Computed values

At the DFT-HSE06 level, orthorhombic ordered TiSn0.5Ge0.5O4 [No. 65] shows a theoretical band gap of 3.1 eV.